Calculated properties

r2SCAN+D3(BJ) gives tetragonal CH4N2Se (P-42_1m) (remark: doubtful) a directionally averaged hole effective mass (harmonic mean) of 2.163 mₑ.
DFT (PBEsol) gives Zr3Sn (I-4) an enthalpy of formation of -0.38 eV atom⁻¹.
HSE06 hybrid DFT predicts that pyrite-type tin dioxide (Pa-3) (+1.12% shear strain between [110] and [001]) has a theoretical smallest direct gap of 2.725 eV, a strain energy of 0.548 meV/atom and a shear stress component of 1.402 GPa. Measurements on unstrained SnO2 (P42/mnm) find a band gap of 3.5 eV (approximate).
DFT (PBEsol) predicts that tetragonal Al5Co4W (P4/mmm) has a theoretical band gap Eg of 0.00 eV.
r2SCAN meta-GGA gives Tl2CuCl2Br2 (I4/mmm) (-1% biaxial strain in the (110) plane) a cell volume per atom of 27.0 A^3/atom.
DFT-LDA predicts that cubic GeIn2 (Fm-3m) has an enthalpy of formation of 0.11 eV atom⁻¹.
MACE-MPA-0 (machine-learned potential) gives monoclinic CSi7 (Pm) (+1% biaxial strain in the (100) plane) a strain energy of 1.758 meV/atom and a mean in-plane normal stress in the tension-positive convention of 1.574 GPa.
r2SCAN+D3(BJ) predicts that monoclinic BrI2 (C2) (-0.5% uniaxial strain along [100]) (remark: doubtful) has a directionally averaged hole effective mass (harmonic mean) of 0.963 mₑ.
PET-OMat-S (machine-learned potential) predicts that hexagonal Bi2La2NiPd (P-6m2) has a C44 of 30.91 GPa, a Poisson's ratio (Voigt–Reuss–Hill average) of 0.355, a longitudinal wave velocity of the polycrystalline aggregate of 3.277 km/s, a S-wave velocity of the polycrystalline material of 1.552 km/s and a θD^el of 175.2 K.
AM05 predicts that tetragonal Cr8Hf2TaV (P-4m2) has an enthalpy of formation of -0.07 eV atom⁻¹.
N12 gives tetragonal sodium hydrogen selenide (NaHSe) (P4mm) (remark: doubtful: it includes the strain energy of another functional's geometry) an enthalpy of formation of -0.44 eV atom⁻¹. When NaHSe (II, R-3m) is measured, the formation enthalpy is -27.8 kcal/mol.
HSE06 hybrid DFT gives orthorhombic Pb3S2Se2Sn (Pmm2) a theoretical smallest direct gap of 0.378 eV.
HSE06 hybrid DFT predicts that Y6WO12 (R-3) (at 12 GPa) has a theoretical band gap Eg of 4.38 eV.
r2SCANh predicts that monoclinic Ba2HfSe4 (P2_1/m) (+1.12% shear strain between [100] and [010]) has a theoretical smallest direct gap of 3.097 eV.
rev-vdW-DF2 predicts that Hf2WS4Se2 (Cm) has a crystal density of 7.245 g/cm^3, a mean NN distance of 2.509 Å, a unit-cell edge length a of 18.23 Å, a b of 3.488 Å, a unit-cell parameter c of 5.962 Å and a β angle of the conventional unit cell of 90.25 deg.
SevenNet-0 (machine-learned potential) gives K2NbBr2I4 (I4/mmm) (remark: doubtful: it relaxed to a cell whose proportions differ from the given one's by over 8%) an enthalpy of formation of -1.19 eV atom⁻¹.